At the r²SCAN ΔSCF on r²SCAN+rVV10 geometries level, a C atom (in C6H15HfO3; bonded to 3 H and C; one of 3 alike) of the adsorbed product of the step O-H* + Hf(OEt)4 → O-Hf(OEt)3* + EtOH on SiO2(101) (α-cristobalite, single SiOH: 4.9 nm⁻²) (at a coverage of 0.61/nm²) (remark: its lab check passed, but had no case like this; the product may have lower forms) shows a C 1s BE (vs. E_vac of the adsorbate-free surface, one-point calibration to experiment) of 290.00 eV. At the harmonic transition-state theory on RPBE//rev-vdW-DF2 level, Mo(N(CH3)2)4* → Mo(CH3NCH2)(N(CH3)2)3* + H* on B-precovered Mo(110) (24.0 B/nm²) (lateral cell area: 1.75 nm²) (remark: the search may have missed a lower arrangement of the layer) shows a log10 of the forward rate constant in s⁻¹ at 200 °C of 4.5, a log10 of the forward rate constant in s⁻¹ at 300 °C of 6.0, a log10 of the forward rate constant in s⁻¹ at 400 °C of 7.1, a log10 of the site-normalized backward rate constant in s⁻¹ at unit coverages, 300 °C of -4.0 and a log10 of the reactive sticking coefficient at 300 °C of -12.0. According to CCSD(T)//PBE0-D3(BJ), the gas-phase reaction NbBr5 + H2O → NbBr4(OH) + HBr (remark: not checked against measurements) has a ΔH_rxn at 298 K of 6.6 kJ/mol. According to r²SCAN+rVV10//rev-vdW-DF2, CO adsorbed on O-precovered Ru(0001) with 5.9 O atoms per nm² (lateral cell area: 1.02 nm²) (remark: the same calculation in rev-vdW-DF2 missed its lab check on clean surfaces) has an adsorption energy ΔE_ads (exothermic negative) of -2.08 eV and a shift in adsorption energy vs. the clean surface (positive if weaker) of 0.14 eV. At the HISS level, oxygen vacancy near the HfO2/Si(001) interface (4.2 Å into the amorphous HfO2 from interface 2, the lower (001) face of Si against HfO2, at a site bonded to 3 Hf, Fermi level at the VBM of Si, against O2 molecules) (remark: one site in one model; the defect moves or rebonds away from this site; not converged with the cell's size; a lower structure may be missing; not checked against measurements) shows a formation energy, charge state +2 of 3.40 eV. At the PBE0-D3(BJ)//ωB97X-D3(BJ) level, gaseous BHI2 (name: diiodoborane) shows an IE_v of 9.33 eV. At the r2SCAN meta-GGA level, a vacancy–H defect pair (Vac(Si)–H(i)) in 4H-carborundum (polytype 4H, total charge Q = -3, local symmetry Cs) (remark: further local modes may be missing) shows a H–C bond length at the defect of 1.103 Å and a total spin magnetic moment of 0 Bohr magnetons. At the PBEsol on r²SCAN+rVV10 geometries level, Fe in place of Ti paired with a vacancy of O at the head-to-tail 90° domain wall on (101) in tetragonal PbTiO3 (charge +1, defect at (0.5, 0.5, 0.5) and (0, 0.5, 0.5) of the non-polar parent's cell, one defect per 89 Å² of wall) (remark: not checked against measurements; a lower bound) shows an energy barrier for moving the defect-free domain wall over the same wall area of 0.047 eV.